Simulation summary

| crystal | system | method | remark | shortest bond length between an S atom of the adsorbate and an Zr atom of the surface [Å] | min. d(H···O), H-bond with the adsorbed molecule's S-H as the donor [Å] | largest-magnitude change in S-H bond length on adsorption (signed) [Å] |
|---|---|---|---|---|---|---|
| BuSH adsorbed on bare monoclinic ZrO2(-111) | associative (non-dissociative) adsorption at 0.75 nm⁻² | r2SCAN+rVV10 | at best metastable, as a reacted form is lower in r2SCAN+rVV10 | 2.82 | 1.91 | 0.028 |